DFT results

ωB97X-D3(BJ) gives gaseous SnH3(hmds) (name: (bis(trimethylsilyl)amido)trihydridotin) a centre-to-ligand Sn–H distance of 1.703 Å, a tin–nitrogen distance of 2.025 Å, a smallest hydrogen–tin–hydrogen angle of 109 deg, a maximum H-Sn-H angle of 111 deg, a smallest hydrogen–tin–nitrogen angle of 108 deg and a maximum H–Sn–N valence angle of 109 deg.